Calculations on In₂Ag₃Sm (No. 160) with DFT (r2SCAN) yield a ρ of 8.91 g/cm³, an E_hull (compound itself excluded from the hull) of 138 meV atom⁻¹ and a total DOS at the Fermi energy of 0.67 per eV per atom.
Calculations on Tl2SiF6 (Fm-3m) with r2SCAN+rVV10 yield a ρ of 6.32 g/cm³ and a cohesive energy of 4.54 eV atom⁻¹. As measured, it has a density of 5.72 g/cm³.
With DFT (r2SCAN), we obtain for RhRb₂O₂ (No. 12) a ρ of 4.53 g/cm³ and a cohesive energy of 3.59 eV atom⁻¹.
Calculations on CaPtC₂N₂ (No. 74) with DFT (r2SCAN) yield a ρ of 4.66 g/cm³, an E_hull (compound itself excluded from the hull) of 230 meV atom⁻¹, a cohesive energy of 5.88 eV atom⁻¹ and a total DOS at the Fermi energy of 0.07 per eV per atom.
With DFT (r2SCAN), we obtain for Os₂RaO₆ (No. 2) a ρ of 10.01 g/cm³ and a cohesive energy of 5.52 eV atom⁻¹.
Calculations on Os₂PaSi₂ (No. 139) with DFT (r2SCAN) yield a ρ of 13.33 g/cm³, an E_hull (compound itself excluded from the hull) of -38 meV atom⁻¹, a cohesive energy of 7.15 eV atom⁻¹ and a total DOS at the Fermi energy of 0.55 per eV per atom.
Calculations on OsW₂Ti (No. 216) with DFT (PBE) yield a ρ of 16.24 g/cm³, an E_hull (compound itself excluded from the hull) of 127 meV atom⁻¹, a cohesive energy of 7.84 eV atom⁻¹ and a total DOS at the Fermi energy of 0.34 per eV per atom.
With DFT (PBE), we obtain for Eu2Lu4Zn3Al3 (I4/mmm) a ρ of 7.63 g/cm³, an E_hull (compound itself excluded from the hull) of 28 meV atom⁻¹, a cohesive energy of 3.18 eV atom⁻¹ and a total DOS at the Fermi energy of 0.82 per eV per atom.
With DFT (r2SCAN), we obtain for Cu₆NaCsS₄ (No. 12) a ρ of 5.13 g/cm³, an E_hull (compound itself excluded from the hull) of 45 meV atom⁻¹ and a cohesive energy of 3.62 eV atom⁻¹.
With DFT (r2SCAN), we obtain for VFeCoO₅ (No. 15) a ρ of 4.27 g/cm³, an E_hull (compound itself excluded from the hull) of 30 meV atom⁻¹ and a cohesive energy of 5.45 eV atom⁻¹.
Calculations on VOBr₂ (No. 40) with r2SCAN+U yield a ρ of 4.18 g/cm³ and an E_hull (compound itself excluded from the hull) of -26 meV atom⁻¹.
Calculations on Li2Mn3F12 (R-3) with r2SCAN+U yield a ρ of 3.69 g/cm³ and an E_hull (compound itself excluded from the hull) of 24 meV atom⁻¹.
Calculations on CuNiO₅S (No. 15) with r2SCAN+U yield a ρ of 4.47 g/cm³ and an E_hull (compound itself excluded from the hull) of 75 meV atom⁻¹.
Calculations on MgV2Rh5Pd4 (Pmm2) with DFT (r2SCAN) yield a ρ of 10.48 g/cm³, a cohesive energy of 4.94 eV atom⁻¹ and a total DOS at the Fermi energy of 0.68 per eV per atom.
With r2SCAN+rVV10, we obtain for DyB3O6 (C2/c) a ρ of 4.89 g/cm³ and an E_hull (compound itself excluded from the hull) of 80 meV atom⁻¹.
With r2SCAN+U, we obtain for Fe₆O(PO₄)₄(OH)₂·H₂O (No. 5) a ρ of 3.61 g/cm³ and an E_hull (compound itself excluded from the hull) of 14 meV atom⁻¹. When Fe3(PO4)2(OH)2 (barbosalite, P21/c) is measured, the density is 3.6 g/cm³ (natural mineral, minor Mn).